According to DFT (r2SCAN), the (10$\bar{1}$0) surface of FeCo$_{3}$Ga$_{2}$ in P$\bar{3}$m1 (FeCo$_{2}$Ga-terminated, with Co$_{2}$Ga$_{2}$ beneath) has a sphere-integrated magnetic moment of the topmost iron atoms of 3.11 Bohr magnetons and a sphere-integrated magnetic moment of the topmost cobalt atoms of 1.63 Bohr magnetons.

According to r2SCAN+rVV10, the (010) surface of Rb4Zr6CCl18 in C2/m (ending in Cl over 2 Cl) has a direction-averaged surface stress (tensile positive) of 0.1 N/m.

At the r2SCAN with HSE06 band edges level, interstitial H in H-LaBO3 in P21/m (in the growth that favours it most) shows a formation energy (charge +1, Fermi level at VBM) of -1.62 eV and a formation energy (charge -1, Fermi level at VBM) of 4.85 eV.

At the r2SCAN+rVV10 with HSE06 band edges level, O$_\text{I}$ in Tc$_{3}$Se$_{4}$I in P2$_{1}$/c shows a ZPL of the conduction-band-to-defect transition (initial charge state 0) of 0.81 eV, a Franck-Condon shift d$_{FC}$ for capture of an electron by a center of charge 0 of 0.04 eV, an emission maximum assuming radiative electron capture by a center of charge 0 of 0.77 eV and an emission FWHM at room temperature for electron capture in charge state 0 of 0.10 eV.

According to hybrid DFT (HSE06), the (100) surface of Cr$_{2}$SnTeO$_{8}$ in Cmmm (terminated by 2 O, with Cr$_{2}$SnTeO$_{4}$ beneath, from the bulk band edges) has a valence band maximum below the vacuum level of 7.21 eV.

According to DFT (r2SCAN), the (001) surface of MnIn$_{2}$Zr$_{2}$S$_{6}$ in C2/m (terminated by half a plane of In, with 3 S beneath) has a sphere-integrated magnetic moment of the topmost manganese atoms of 4.33 Bohr magnetons.

According to DFT (r2SCAN), the (121) surface of Lu$_{3}$Cu$_{4}$Si$_{4}$ in Immm (Cu-terminated, with Si beneath) has a vacuum work function of 4.14 eV.

At the DFT (r2SCAN) level, the (110) surface of Cu$_{2}$GaBS$_{4}$ in I$\bar{4}$ (CuBS$_{2}$-terminated, with S beneath, from the bulk band edges) shows a valence band maximum below the vacuum level of 5.52 eV.

At the PBE0 level, the Ta$_\text{Hf}$-Ca$_\text{Hf}$ complex in monoclinic HfO$_{2}$ shows a pairing energy (energy cost of separating the pair) for (Ca$_\text{Hf}$-Ta$_\text{Hf}$)$^{-1}$ formed from Ca$_\text{Hf}^{-2}$ + Ta$_\text{Hf}^{+1}$ of 0.62 eV, a pairing energy (energy cost of separating the pair) for (Ca$_\text{Hf}$-Ta$_\text{Hf}$)$^{-2}$ formed from Ca$_\text{Hf}^{-2}$ + Ta$_\text{Hf}^{0}$ of 0.15 eV and a pairing energy (energy cost of separating the pair) for (Ca$_\text{Hf}$-Ta$_\text{Hf}$)$^{-3}$ formed from Ca$_\text{Hf}^{-2}$ + Ta$_\text{Hf}^{-1}$ of -0.31 eV.

According to DFT (r2SCAN), a random alloy of Ga1.5Co0.5O3 in C2/m has an average magnitude of the local Co spin moment (atomic spheres) of 1.40 Bohr magnetons and an average magnitude of the local O spin moment (atomic spheres) of 0.07 Bohr magnetons.

At the DFT (r2SCAN) level, the (010) surface of PrCrB4 in Pbam (ending in 2 B over Pr) shows a vacuum work function of 3.55 eV.

At the DFT (r2SCAN) level, the (001) surface of La2Mg4RhIr in Amm2 (ending in La over 2 Mg) shows a vacuum work function of 2.67 eV.